Computed values

| compound | symmetry | case | method | ionisation energy [eV] |
|---|---|---|---|---|
| monoclinic LaBaF5 | C2/c | (010) slab | DFT (r2SCAN) | 7.42 |
| Mg2SnSiN4 | I-42m | (102) surface | DFT (r2SCAN) | 5.09 |